Simulation summary

Compound  Space group  Functional  Result
triclinic C10H14N2O4S  P-1  r²SCAN+rVV10  nearest neighbours (H–N) 1.05 Å; nearest neighbours (C–H) 1.08 Å; nearest neighbours (C–O) 1.22 Å; nearest neighbours (C–N) 1.32 Å; nearest neighbours (C–C) 1.37 Å; nearest neighbours (C–S) 1.73 Å
orthorhombic Sc2PtAu  Amm2  r²SCAN  nearest neighbours (Sc–Pt) 2.73 Å; nearest neighbours (Sc–Au) 2.77 Å